Calculated properties

RuGe(100) (P2_13)/ZnP2(001) (P4_32_12) heterojunction by r2SCAN+rVV10 with HSE06 band edges → VBM of RuGe relative to ZnP2 1.01 eV, CBM of RuGe relative to ZnP2 -0.565 eV
MgxZn1−xO (x = 0.25)–ZnO heterointerface on a (0001) Mg0.25Zn0.75O substrate by HSE06 + SOC (remark: this method failed a lab check: barrier for holes) → VBM of Mg0.25Zn0.75O relative to ZnO -0.203 eV
Ag2SiO3(001) (P2_12_12_1) on FeSe2(010) (Pnnm) by r2SCAN+rVV10 → work of separation W_sep 1.35 J m⁻², minimum atom–atom distance between film and substrate 1.97 Å, interfacial dipole energy 0.00948 eV
YMg(110) (Pm-3m) on HoMg(110) (Pm-3m) by r2SCAN+rVV10 → work of separation W_sep 2.30 J m⁻², minimum atom–atom distance between film and substrate 3.28 Å, Φ(YMg) − Φ(HoMg) -0.0123 eV
MnSb(10-11) (P6_3/mmc) on Co(10-10) (P6_3/mmc) by r2SCAN+rVV10 → work of separation W_sep 2.85 J m⁻², minimum atom–atom distance between film and substrate 2.31 Å, Φ(MnSb) − Φ(Co) -1.21 eV
1L-PtTeSe/1L-ZrNBr by HSE06 with r2SCAN's spin-orbit shift → calculated bandgap of ZrNBr 2.58 eV, calculated bandgap of PtTeSe 1.13 eV
Ba3Ga4O9 in P-1 by HSE06 → calculated minimum direct energy gap 4.74 eV, calculated energy gap including spin-orbit interaction 4.68 eV
Bi2O2Se(101) (I4/mmm) on Na2PtO2(011) (Immm) by r2SCAN+rVV10 → work of separation W_sep 0.881 J m⁻², minimum atom–atom distance between film and substrate 2.25 Å, interfacial dipole energy 1.34 eV
Ni(100) (Fm-3m) on K2HgO2(001) (I4/mmm) by r2SCAN+rVV10 (remark: this method failed a lab check: work of separation) → work of separation W_sep 0.392 J m⁻²
Sr2Ta2O7(010) (Cmcm) on Si3Ge(112) (P-4m2) [diamond structure (110)] by r2SCAN+rVV10 → work of separation W_sep 1.16 J m⁻², minimum atom–atom distance between film and substrate 1.75 Å, interfacial dipole energy -2.49 eV
GaAs(110) (F-43m) on LuN(100) (Fm-3m) by r2SCAN+rVV10 → work of separation W_sep 0.502 J m⁻², minimum atom–atom distance between film and substrate 3.00 Å, interfacial dipole energy 0.400 eV
Si1−xGex (x = 0.5625)–Si1−xGex (x = 0.09375) heterointerface on a (001) Si0.90625Ge0.09375 substrate by HSE06 + SOC → CBM of Si0.90625Ge0.09375 relative to Si0.4375Ge0.5625 -0.183 eV, VBM of Si0.4375Ge0.5625 relative to Si0.90625Ge0.09375 0.484 eV, calculated bandgap of Si0.4375Ge0.5625 0.778 eV, calculated bandgap of Si0.90625Ge0.09375 1.08 eV
TaO2(101) (P4_2/mnm)/ZnAl2O4(111) (Fd-3m) interface, coincidence cell 2 by r2SCAN+rVV10 with HSE06 band edges (remark: this method failed a lab check: a barrier's change between two metals on one substrate) → electron barrier height 1.48 eV, hole barrier height 4.56 eV
NaNiSbO4 in P2/c by r2SCAN → largest atom-resolved magnetic moment 1.62 μB, saturation magnetisation μ_0M_s 0.00 T, lowest energy among non-FM spin configurations, referenced to FM -4 meV per magnetic atom
SnO2(110) (P4_2/mnm) on HgCdO2(100) (C2/m) by r2SCAN+rVV10 → work of separation W_sep 0.968 J m⁻², minimum atom–atom distance between film and substrate 2.10 Å, interfacial dipole energy 0.720 eV
In(101) (I4/mmm) on Ta2Si(112) (I4/mcm), coincidence cell 2 by r2SCAN+rVV10 → work of separation W_sep 2.60 J m⁻², minimum atom–atom distance between film and substrate 2.78 Å, Φ(In) − Φ(Ta2Si) 0.152 eV
Pm-3m Cu3Au(100) on Pm-3m BaNbO3(100) by r2SCAN+rVV10 → work of separation W_sep 1.66 J m⁻², minimum atom–atom distance between film and substrate 2.17 Å, Φ(Cu3Au) − Φ(BaNbO3) 2.06 eV
Cu(100) (Fm-3m) on TiO2(100) (P4_2/mnm), coincidence cell 3 by r2SCAN+rVV10 (remark: this method failed a lab check: work of separation) → work of separation W_sep 0.972 J m⁻²
RbNdS2(10-11) (R-3m) on Ga2Te5(101) (I4/m) by r2SCAN+rVV10 → work of separation W_sep 0.339 J m⁻², minimum atom–atom distance between film and substrate 2.31 Å, interfacial dipole energy -1.34 eV
P6/mmm NdGa2(0001) on P-3m1 BaMg2Sb2(0001) by r2SCAN+rVV10 → minimum atom–atom distance between film and substrate 3.06 Å, interfacial dipole energy 0.300 eV
Pmmn TaNi3(010) on I-4m2 KGa3(112) by r2SCAN+rVV10 → minimum atom–atom distance between film and substrate 2.30 Å, interfacial dipole energy 1.14 eV
MgHgSe2 in Pmn21 by an estimate of the branch point (r2SCAN) → E_CNL − EV 1.09 eV
MnTe(0001) (P6_3/mmc)/Ga2O3(0001) (R-3c) heterojunction by r2SCAN+rVV10 with HSE06 band edges → VBM of MnTe relative to Ga2O3 1.13 eV, CBM of MnTe relative to Ga2O3 -2.44 eV
C2/m CuAl(001) on Pm-3m SrZrO3(110) by r2SCAN+rVV10 (remark: this method failed a lab check: work of separation) → work of separation W_sep 1.46 J m⁻²